Calculated properties

- interstitial Rh in amorphous HfAl2O5, in charge state +1, mean value across supercells: HSE06 on r2SCAN geometries (remark: not checked against measurements; a learned potential made the glass; may be too low, as a lower state was found; a lower path may be missing) barrier to migrate 10 Å from its lowest site 2.65 eV
- interstitial Mn in amorphous Si2N2O, in charge state 0, mean value across supercells: DD-PBE0 on r2SCAN geometries (remark: not checked against measurements; a learned potential made the glass; an electronic state is unsure; the guest binds to a flaw of the glass in some cells; the glass settles at the lowest site, which raises the barrier) barrier to migrate 10 Å from its lowest site 3.09 eV
- an extra Ir atom in amorphous Zn2SiO4, charge 0, mean over cells: PBEsol on r2SCAN geometries (remark: not checked against measurements; a learned potential made the glass; charge or spin leaves the guest in some cells) barrier to migrate 10 Å from its lowest site 2.73 eV
- interstitial Ni solute atom in organically modified silicate glass (SiCOH) with two methyl groups to every three Si, in charge state +1, mean value across supercells: PBEsol on r2SCAN geometries (remark: not checked against measurements; the glass is a bond-switching model) barrier to migrate 10 Å from its lowest site 0.87 eV
- interstitial Ga in amorphous Ga2O3, in charge state +3, mean value across supercells: r2SCAN+rVV10 on r2SCAN geometries (remark: not checked against measurements; a learned potential made the glass; a lower path may be missing) barrier to migrate 10 Å from its lowest site 3.20 eV
- a-SiO2 (low density) containing one interstitial Mo atom, in charge state 0, mean value across supercells: PBEsol on r2SCAN geometries (remark: not checked against measurements; the glass is a bond-switching model; an electronic state is unsure) barrier to migrate 10 Å from its lowest site 1.79 eV
- an extra Ag atom in hydrogenated amorphous silicon carbonitride (SiCN:H) with 21% H, charge +1, mean over cells: r2SCAN+rVV10 on r2SCAN geometries (remark: not checked against measurements; the glass is a bond-switching model; the guest binds to a flaw of the glass in some cells) barrier to migrate 10 Å from its lowest site 1.73 eV
- an extra Li atom in amorphous GeS2, charge +1, mean over cells: DD-PBE0 on r2SCAN geometries (remark: not checked against measurements; a learned potential made the glass; the guest binds to a flaw of the glass in some cells) barrier to migrate 10 Å from its lowest site 0.39 eV
- interstitial Rh in amorphous Zr2Al2O7, in charge state +1, mean value across supercells: HSE06 on r2SCAN geometries (remark: not checked against measurements; a learned potential made the glass; an electronic state is unsure; a lower path may be missing) barrier to migrate 10 Å from its lowest site 2.81 eV
- interstitial Ag in amorphous InGaZnO4, in charge state +1, mean value across supercells: DD-PBE0 on r2SCAN geometries (remark: not checked against measurements; a learned potential made the glass) barrier to migrate 10 Å from its lowest site 2.01 eV
- interstitial silver impurity in amorphous hydrogenated carbon (a-C:H, 36% H), in charge state 0, mean value across supercells: HSE06 on r2SCAN geometries (remark: not checked against measurements; the glass is a bond-switching model; charge or spin leaves the guest in some cells; an electronic state is unsure; may be too low, as a lower state was found; a lower path may be missing) barrier to migrate 10 Å from its lowest site 1.34 eV
- interstitial Pt solute atom in hydrogenated amorphous silicon carbonitride SiCN:H (39% H), in charge state 0, mean value across supercells: DD-PBE0 on r2SCAN geometries (remark: not checked against measurements; the glass is a bond-switching model; a lower path may be missing) barrier to migrate 10 Å from its lowest site 3.04 eV
- a-SiO2 (low density) containing one interstitial Co atom, in charge state +1, mean value across supercells: DD-PBE0 on r2SCAN geometries (remark: not checked against measurements; the glass is a bond-switching model) barrier to migrate 10 Å from its lowest site 0.69 eV
- interstitial Ti in amorphous Si4O5N2, in charge state +1, mean value across supercells: PBEsol on r2SCAN geometries (remark: not checked against measurements; a learned potential made the glass; a saddle is unconfirmed; an electronic state is unsure) barrier to migrate 10 Å from its lowest site 2.82 eV
- an extra Zn atom in borophosphosilicate glass with three B and two P to 14 Si, charge 0, mean over cells: r2SCAN+rVV10 on r2SCAN geometries (remark: not checked against measurements; the glass is a bond-switching model) barrier to migrate 10 Å from its lowest site 2.08 eV
- an extra Ir atom in amorphous Si4O5N2, charge 0, mean over cells: r2SCAN+rVV10 on r2SCAN geometries (remark: not checked against measurements; a learned potential made the glass) barrier to migrate 10 Å from its lowest site 3.86 eV